Computed values

- orthorhombic Pca2_1 ZrO2 with La and Ti on 6.25% and 3.12% of the cation sites and compensating V_O on 1.56% of the O sites, 0 GPa, one Zr29La2TiO63 quasirandom supercell, spatially uniform +P to −P switching, tetragonal pathway: DFT-r2SCAN (remark: the same calculation in r2SCAN+rVV10 missed its lab check; real films switch at far lower fields) intrinsic coercive field from the path's steepest slope (forward) 8.4 MV/cm, intrinsic coercive field from the path's steepest slope (backward) 6.4 MV/cm
- amorphous Ga2O3, Ga atom (neighbours O at 1.89, 1.92, 2.01 and 2.07 Å; H at 1.57 Å; nearest metal Ga at 2.92 Å; 1.57 Å from the defect) at an O vacancy holding one H (charge -1; as H on metal; the missing O was bonded to 3 Ga; nearest metals Ga at 1.7 Å, Ga at 1.9 Å, Ga at 2.2 Å, Ga at 2.7 Å and Ga at 3.2 Å): LAK on r²SCAN geometries (remark: such values missed their lab check; a learned potential made the glass; metals trap two of the electrons, and in HSE06 such forms are almost never as stable as charge +1) quadrupole coupling C_Q of ⁷¹Ga -26.5 MHz, field-gradient asymmetry η 0.25
- germanium-I, Ti_i defect: DFT-HSE06 (remark: a lower state may be missing; a further charge may be stable; this method missed its lab check) lowest stable charge 0.00 e
- monoclinic ZrO2 (P21/c), Te on O's site, on the O site with 4 Zr neighbours at a mean 2.21 Å, net spin 0 μB at charge +6 and 1 μB at charge +5: DD-r²SCAN (remark: it has rearranged away from the named sites; one charge is never the lowest (negative U); an unsure charge correction) transition level above valence band (+6/+5) 1.78 eV, transition level below conduction band (+6/+5) 4.23 eV
- bixbyite indium sesquioxide, Ni_In defect, 1 × 10²⁰ cm⁻³ defects in the +1 charge state on S6 indium sites, excluding phonon scattering by free carriers: HSE06 (partly with r²SCAN force constants) + T-matrix and Boltzmann transport (remark: the same calculation in r2SCAN missed its lab check on dopants that give free carriers; the defect's scattering is probably a little low; the change in the bonds probably reaches beyond the atoms calculated) lattice thermal conductivity at 300 K (free paths limited by boundaries to 20 nm) 3.56 W/(m K), lattice thermal conductivity at 300 K (free paths limited by boundaries to 100 nm) 5.82 W/(m K), lattice thermal conductivity at 300 K (free paths limited by boundaries to 1000 nm) 9.64 W/(m K)
- WC (P-6m2), free-standing 1.09 nm diameter [2-1-10] nanowire, 26 atoms per repeat, as W13C13, in a competing spin state with moments of up to 0.11 μB that sum to 0.09 μB: RPBE on rescaled r²SCAN geometries (remark: functionals differ widely on its moments; its moments gain little, and may vanish with more k-points) relative energy per 26-atom cell (above its spin state with moments of up to 0.09 μB that sum to 0.29 μB) 0.004 eV
- wurtzite aluminium nitride (P63mc), Mo_Al defect, 1×10²⁰ cm⁻³ of defects in the +3 charge state, neglecting phonon-carrier scattering: r²SCAN + T-matrix and Boltzmann transport (remark: this method missed its lab check on dopants that give free carriers; the defect's scattering is probably a little low) mean phonon-defect scattering rate from the force-constant change alone (2 THz) 0.40 ns⁻¹, mean phonon-defect scattering rate from the force-constant change alone (3 THz) 2.0 ns⁻¹, mean phonon-defect scattering rate from the force-constant change alone (4 THz) 6.2 ns⁻¹, mean phonon-defect scattering rate from the force-constant change alone (6 THz) 30 ns⁻¹, mean phonon-defect scattering rate from the force-constant change alone (8 THz) 110 ns⁻¹, mean phonon-defect scattering rate from the force-constant change alone (12 THz) 160 ns⁻¹
- Rh(100) with one Rh atom 1.8 Å below the surface replaced by Si: BEEF-vdW on rescaled rev-vdW-DF2 geometries (remark: the same calculation in rev-vdW-DF2 missed its lab check on pure metals) substitution energy (Si taken from solid Si, Rh returned to solid Rh) -1.44 eV, segregation energy (from the like site 3.7 Å deep, negative if this site is favored) -0.34 eV
- amorphous SiO2 with 4.1 OH/nm², tricarbonyl(cycloheptatriene)molybdenum adsorbed on a full inhibitor layer of trimethoxy(propyl)silane (bound by Si(nPr)(OMe)3 + H* → SiC5H13O2* + CH4O; 2.8 per nm²), slab cell with a surface area of 1.45 nm²: rev-vdW-DF2//r²SCAN+rVV10 (remark: not checked against measurements; one patch of a glass that a learned potential made; the slab has a lower form) molecular adsorption energy (negative if bound) -0.55 eV
- gas-phase reaction BiCl2(OMe) → BiCl2 + OMe: PBE0-D3(BJ) Bi-O distance to the leaving ligand in the reactant 2.028 Å, total Wiberg-Mayer bond order to the leaving ligand 0.80, relaxed force constant of the bond that breaks 295 N/m, Bader charge on the leaving ligand in the reactant -0.56 e, electronic dissociation energy to unrelaxed fragments 279 kJ/mol
- reaction SiClI3* → SiI3* + Cl* on Si-terminated ZrSi2(021) (axes c < a < b): harmonic transition-state theory on RPBE//rev-vdW-DF2 (remark: the path may rise further; only an estimate, as no saddle converged; the reactant is unbound in this method, so this means little) log10 of the forward rate constant in s⁻¹ (200 °C) 13.0, log10 of the forward rate constant in s⁻¹ (300 °C) 13.1, log10 of the forward rate constant in s⁻¹ (400 °C) 13.1
- 2×1-reconstructed Si(100) with both atoms of each dimer terminated by one Cl apiece, reaction Cl* + SiH3Me → H* + SiH2MeCl (SiH3Me = methylsilane), 1.18 nm² supercell, gas pressure 10 Pa: transition-state theory on r²SCAN+rVV10 (remark: this method missed its lab check on sticking probabilities) Arrhenius activation energy of the reaction from the adsorbed state (250 °C) 1.46 eV, log10 of the prefactor of the reaction from the adsorbed state in s⁻¹ (250 °C) 10.9, log10 of the rate constant of the reaction from the adsorbed state in s⁻¹ (250 °C) -3.2, log10 of the reverse rate constant in s⁻¹ (250 °C) -0.7, log10 of the reaction probability per collision (250 °C) -16.8
- amorphous In-Ga-Zn oxide (In:Ga:Zn = 2:1:1), Ga atom (bonded to 5 O; 3.65 Å from the defect) at interstitial H (charge +1; as a hydroxyl; nearest metals Ga at 2.5 Å, Zn at 2.6 Å, In at 2.7 Å, Zn at 2.8 Å and In at 3.0 Å): DFT-r2SCAN (remark: not checked against measurements; a learned potential made the glass; includes a lasting rearrangement of the glass; without the cell's charged background, about 0.2 eV higher per unit of positive charge; with the core hole its sign may differ) initial-state Ga 1s binding-energy shift (relative to its element's mean in the defect-free film) 0.54 eV, initial-state Ga 1s binding-energy shift (relative to the same atom without the defect) 0.21 eV
- OsSi (osmium monosilicide) (Pm-3m), V_Os defect: DFT-PBEsol (remark: the same calculation in r2SCAN missed its lab check on diffusion in compounds) effective formation energy (stoichiometric crystal at 300 °C) 1.19 eV
- hydrogen interstitial defect in a-Ga-Zn-O, Ga/Zn = 1/1, 162-atom supercell, sample 1: DFT-HSE06 (remark: a learned potential made the glass; not checked against measurements; the RPA puts such levels lower in energy) transition level below conduction band (+1/-1, between each charge's most stable site, counting only the hydride at -1) -0.12 eV, transition level below conduction band (+1/-1, between each charge's most stable site) -0.12 eV
- polar o-Hf0.5Zr0.5O2 with 3.12% of the cations replaced by Ca and 1.56% of the O sites left vacant as compensation, (111) thin film, in-plane biaxial strain -1%, one Zr16Hf15CaO63 quasirandom supercell, homogeneous ferroelectric switching along the polar/spacer layer-exchange path: r²SCAN+rVV10 volume per cation site (at the transition state) 33.53 Å³, calculated band gap (at the transition state) 4.27 eV